Simulation summary

Si: the Si(001) surface with 1 Cl, 1 Ge and 3 H added, structure 06756a by PBEsol → energy from the start -3.35 eV